Relaxed structures from a DFT study of CoAl (Pm-3m); in shear on (123) along [11-1]

They can include metastable forms, forms that only their symmetry keeps from distorting, and reference structures, such as a clean host or a free molecule. Many lattices were held, and may come from another functional.

The crystal (CoAl), relaxed in r2SCAN with its shear strain held at 1.4% and its other strains free:
{"group": "P-1", "cell": {"a": 2.8, "b": 2.826, "c": 2.834, "alpha": 89.71, "beta": 89.89, "gamma": 89.8}, "sites": [["Al", "1h", 0.5, 0.5, 0.5], ["Co", "1a", 0, 0, 0]]}

The crystal (CoAl), relaxed in r2SCAN with its shear strain held at 3.5% and its other strains free:
{"group": "P-1", "cell": {"a": 2.772, "b": 2.833, "c": 2.858, "alpha": 89.28, "beta": 89.69, "gamma": 89.46}, "sites": [["Al", "1h", 0.5, 0.5, 0.5], ["Co", "1a", 0, 0, 0]]}

The crystal (CoAl), relaxed in r2SCAN with its shear strain held at 7% and its other strains free:
{"group": "P-1", "cell": {"a": 2.73, "b": 2.837, "c": 2.906, "alpha": 88.58, "beta": 89.23, "gamma": 88.82}, "sites": [["Al", "1h", 0.5, 0.5, 0.5], ["Co", "1a", 0, 0, 0]]}

The crystal (CoAl), relaxed in r2SCAN with its shear strain held at 10.5% and its other strains free:
{"group": "P-1", "cell": {"a": 2.694, "b": 2.835, "c": 2.961, "alpha": 87.94, "beta": 88.67, "gamma": 88.11}, "sites": [["Al", "1h", 0.5, 0.5, 0.5], ["Co", "1a", 0, 0, 0]]}

The crystal (CoAl), relaxed in r2SCAN with its shear strain held at 14% and its other strains free:
{"group": "P-1", "cell": {"a": 2.662, "b": 2.831, "c": 3.02, "alpha": 87.29, "beta": 87.99, "gamma": 87.28}, "sites": [["Al", "1h", 0.5, 0.5, 0.5], ["Co", "1a", 0, 0, 0]]}

The crystal (CoAl), relaxed in r2SCAN with its shear strain held at 17.5% and its other strains free:
{"group": "P-1", "cell": {"a": 2.637, "b": 2.821, "c": 3.085, "alpha": 86.69, "beta": 87.2, "gamma": 86.34}, "sites": [["Al", "1h", 0.5, 0.5, 0.5], ["Co", "1a", 0, 0, 0]]}

The crystal (CoAl), relaxed in r2SCAN with its shear strain held at 21% and its other strains free:
{"group": "P-1", "cell": {"a": 2.616, "b": 2.805, "c": 3.155, "alpha": 86.12, "beta": 86.39, "gamma": 85.3}, "sites": [["Al", "1h", 0.5, 0.5, 0.5], ["Co", "1a", 0, 0, 0]]}

The crystal (CoAl), relaxed in r2SCAN with its shear strain held at 28% and its other strains free:
{"group": "P-1", "cell": {"a": 2.589, "b": 2.756, "c": 3.312, "alpha": 85.18, "beta": 84.88, "gamma": 82.73}, "sites": [["Al", "1h", 0.5, 0.5, 0.5], ["Co", "1a", 0, 0, 0]]}

The crystal (CoAl), relaxed in r2SCAN with its shear strain held at 26.25% and its other strains free:
{"group": "P-1", "cell": {"a": 2.594, "b": 2.772, "c": 3.27, "alpha": 85.36, "beta": 85.18, "gamma": 83.44}, "sites": [["Al", "1h", 0.5, 0.5, 0.5], ["Co", "1a", 0, 0, 0]]}

The crystal (CoAl), relaxed in r2SCAN with its shear strain held at 24.5% and its other strains free:
{"group": "P-1", "cell": {"a": 2.6, "b": 2.784, "c": 3.23, "alpha": 85.6, "beta": 85.59, "gamma": 84.1}, "sites": [["Al", "1h", 0.5, 0.5, 0.5], ["Co", "1a", 0, 0, 0]]}

The crystal (CoAl), relaxed in PBEsol with its shear strain held at 1.4% and its other strains free:
{"group": "P-1", "cell": {"a": 2.803, "b": 2.83, "c": 2.839, "alpha": 89.75, "beta": 89.91, "gamma": 89.82}, "sites": [["Al", "1h", 0.5, 0.5, 0.5], ["Co", "1a", 0, 0, 0]]}

The crystal (CoAl), relaxed in PBEsol with its shear strain held at 3.5% and its other strains free:
{"group": "P-1", "cell": {"a": 2.775, "b": 2.834, "c": 2.866, "alpha": 89.34, "beta": 89.71, "gamma": 89.51}, "sites": [["Al", "1h", 0.5, 0.5, 0.5], ["Co", "1a", 0, 0, 0]]}

The crystal (CoAl), relaxed in PBEsol with its shear strain held at 7% and its other strains free:
{"group": "P-1", "cell": {"a": 2.733, "b": 2.831, "c": 2.922, "alpha": 88.73, "beta": 89.31, "gamma": 88.94}, "sites": [["Al", "1h", 0.5, 0.5, 0.5], ["Co", "1a", 0, 0, 0]]}

The crystal (CoAl), relaxed in PBEsol with its shear strain held at 10.5% and its other strains free:
{"group": "P-1", "cell": {"a": 2.696, "b": 2.825, "c": 2.983, "alpha": 88.13, "beta": 88.78, "gamma": 88.27}, "sites": [["Al", "1h", 0.5, 0.5, 0.5], ["Co", "1a", 0, 0, 0]]}

The crystal (CoAl), relaxed in PBEsol with its shear strain held at 14% and its other strains free:
{"group": "P-1", "cell": {"a": 2.664, "b": 2.817, "c": 3.046, "alpha": 87.54, "beta": 88.14, "gamma": 87.48}, "sites": [["Al", "1h", 0.5, 0.5, 0.5], ["Co", "1a", 0, 0, 0]]}

The crystal (CoAl), relaxed in PBEsol with its shear strain held at 17.5% and its other strains free:
{"group": "P-1", "cell": {"a": 2.637, "b": 2.806, "c": 3.111, "alpha": 86.97, "beta": 87.38, "gamma": 86.55}, "sites": [["Al", "1h", 0.5, 0.5, 0.5], ["Co", "1a", 0, 0, 0]]}

The crystal (CoAl), relaxed in PBEsol with its shear strain held at 21% and its other strains free:
{"group": "P-1", "cell": {"a": 2.616, "b": 2.783, "c": 3.19, "alpha": 86.46, "beta": 86.67, "gamma": 85.6}, "sites": [["Al", "1h", 0.5, 0.5, 0.5], ["Co", "1a", 0, 0, 0]]}

The crystal (CoAl), relaxed in PBEsol with its shear strain held at 28% and its other strains free:
{"group": "P-1", "cell": {"a": 2.581, "b": 2.736, "c": 3.348, "alpha": 85.52, "beta": 85.25, "gamma": 83.36}, "sites": [["Al", "1h", 0.5, 0.5, 0.5], ["Co", "1a", 0, 0, 0]]}

The crystal (CoAl), relaxed in PBEsol with its shear strain held at 31.5% and its other strains free:
{"group": "P-1", "cell": {"a": 2.574, "b": 2.712, "c": 3.423, "alpha": 85.03, "beta": 84.5, "gamma": 81.73}, "sites": [["Al", "1h", 0.5, 0.5, 0.5], ["Co", "1a", 0, 0, 0]]}

The crystal (CoAl), relaxed in PBEsol with its shear strain held at 24.5% and its other strains free:
{"group": "P-1", "cell": {"a": 2.595, "b": 2.756, "c": 3.274, "alpha": 86.06, "beta": 86.01, "gamma": 84.64}, "sites": [["Al", "1h", 0.5, 0.5, 0.5], ["Co", "1a", 0, 0, 0]]}

The crystal (CoAl), relaxed in RPBE with its shear strain held at 1.4% and its other strains free:
{"group": "P-1", "cell": {"a": 2.852, "b": 2.879, "c": 2.889, "alpha": 89.75, "beta": 89.91, "gamma": 89.83}, "sites": [["Al", "1h", 0.5, 0.5, 0.5], ["Co", "1a", 0, 0, 0]]}

The crystal (CoAl), relaxed in RPBE with its shear strain held at 3.5% and its other strains free:
{"group": "P-1", "cell": {"a": 2.823, "b": 2.883, "c": 2.917, "alpha": 89.35, "beta": 89.72, "gamma": 89.52}, "sites": [["Al", "1h", 0.5, 0.5, 0.5], ["Co", "1a", 0, 0, 0]]}

The crystal (CoAl), relaxed in RPBE with its shear strain held at 7% and its other strains free:
{"group": "P-1", "cell": {"a": 2.781, "b": 2.879, "c": 2.974, "alpha": 88.73, "beta": 89.32, "gamma": 88.95}, "sites": [["Al", "1h", 0.5, 0.5, 0.5], ["Co", "1a", 0, 0, 0]]}

The crystal (CoAl), relaxed in RPBE with its shear strain held at 10.5% and its other strains free:
{"group": "P-1", "cell": {"a": 2.742, "b": 2.873, "c": 3.036, "alpha": 88.14, "beta": 88.8, "gamma": 88.31}, "sites": [["Al", "1h", 0.5, 0.5, 0.5], ["Co", "1a", 0, 0, 0]]}

The crystal (CoAl), relaxed in RPBE with its shear strain held at 14% and its other strains free:
{"group": "P-1", "cell": {"a": 2.71, "b": 2.865, "c": 3.1, "alpha": 87.54, "beta": 88.16, "gamma": 87.53}, "sites": [["Al", "1h", 0.5, 0.5, 0.5], ["Co", "1a", 0, 0, 0]]}

The crystal (CoAl), relaxed in RPBE with its shear strain held at 17.5% and its other strains free:
{"group": "P-1", "cell": {"a": 2.683, "b": 2.855, "c": 3.167, "alpha": 86.95, "beta": 87.39, "gamma": 86.61}, "sites": [["Al", "1h", 0.5, 0.5, 0.5], ["Co", "1a", 0, 0, 0]]}

The crystal (CoAl), relaxed in RPBE with its shear strain held at 21% and its other strains free:
{"group": "P-1", "cell": {"a": 2.662, "b": 2.833, "c": 3.245, "alpha": 86.42, "beta": 86.65, "gamma": 85.65}, "sites": [["Al", "1h", 0.5, 0.5, 0.5], ["Co", "1a", 0, 0, 0]]}

The crystal (CoAl), relaxed in RPBE with its shear strain held at 28% and its other strains free:
{"group": "P-1", "cell": {"a": 2.628, "b": 2.785, "c": 3.407, "alpha": 85.46, "beta": 85.21, "gamma": 83.44}, "sites": [["Al", "1h", 0.5, 0.5, 0.5], ["Co", "1a", 0, 0, 0]]}

The crystal (CoAl), relaxed in RPBE with its shear strain held at 31.5% and its other strains free:
{"group": "P-1", "cell": {"a": 2.62, "b": 2.763, "c": 3.481, "alpha": 84.93, "beta": 84.44, "gamma": 81.85}, "sites": [["Al", "1h", 0.5, 0.5, 0.5], ["Co", "1a", 0, 0, 0]]}

The crystal (CoAl), relaxed in RPBE with its shear strain held at 24.5% and its other strains free:
{"group": "P-1", "cell": {"a": 2.641, "b": 2.806, "c": 3.331, "alpha": 86.0, "beta": 86.0, "gamma": 84.69}, "sites": [["Al", "1h", 0.5, 0.5, 0.5], ["Co", "1a", 0, 0, 0]]}
